{"formula": "Ru(0001) precovered with one monolayer of H in threefold fcc hollows", "case": "reaction Ru(dmbd)(CO)3 → Ru(dmbd)(CO)2* + CO* (Ru(dmbd)(CO)3 = tricarbonyl(2,3-dimethylbutadiene)ruthenium), 1.01 nm² cell", "xc": "optB88-vdW//r2SCAN+rVV10", "remark": "not checked against measurements", "reaction energy with the products still adsorbed, referenced to the separated reactants [eV]": -0.33}
{"formula": "a-Si₂N₂O with NH₂, OH and NH surface densities of 1.7, 3.4 and 3.4 nm⁻²", "case": "reaction N-H* + Ru(EtCp)2 → N-Ru(EtCp)* + EtCpH (Ru(EtCp)2 = bis(ethylcyclopentadienyl)ruthenium) at a full inhibitor layer of (dimethylamino)trimethylsilane (bound by SiMe3(NMe2) + H* → SiC3H9* + C2H7N; 2.5 per nm²), less one molecule per cell,, 1.18 nm² cell", "xc": "rev-vdW-DF2//r2SCAN+rVV10", "remark": "not checked against measurements; its edge-sharing tetrahedra may be unusually reactive; one patch of a glass that a learned potential made; the slab has a lower form", "transition-state energy relative to the separated reactants [eV]": 2.14, "ΔE‡ (from the adsorbed state) [eV]": 2.79, "ΔETS = ETS(with inhibitor) − ETS(without inhibitor), best site on each surface [eV]": 0.83, "reaction energy with the products still adsorbed, referenced to the separated reactants [eV]": 1.75, "reaction energy between isolated reactants and isolated products [eV]": 2.50}
{"formula": "bare W(110)", "case": "Si2Cl6 adsorbed on a full inhibitor layer of butanethiol (bound by BuSH → C4H9S* + ½ H2; 6.1 per nm²), less one molecule per cell,, 1.48 nm² cell, gas at 10 Pa", "xc": "transition-state theory on optB88-vdW//r2SCAN+rVV10", "remark": "not checked against measurements; the reference layer relaxed to a lower form; with estimated vibrations", "log10(equilibrium coverage) of the molecularly adsorbed species at 400 °C, as a fraction of sites and with reactions neglected": -8.3}
{"formula": "Mo native oxide, modeled as a-MoO₃ with 4.1 OH/nm²", "case": "reaction Ru(tmm)(CO)3 → Ru(tmm)(CO)2* + CO (Ru(tmm)(CO)3 = tricarbonyl(trimethylenemethane)ruthenium) at a full inhibitor layer of ethanol (bound by EtOH + OH* → C2H5O* + H2O; 3.4 per nm²), less one molecule per cell,, 1.46 nm² cell, gas at 10 Pa", "xc": "transition-state theory on r2SCAN+rVV10", "remark": "not checked against measurements; from a constrained structure, not a true saddle; one patch of a glass that a learned potential made; with estimated vibrations", "log10 of the prefactor of the reaction from the adsorbed state in s⁻¹ at 250 °C": 14.0, "log10 k_fwd (k_fwd in s⁻¹, adsorbed reactant) at 250 °C": -1.2}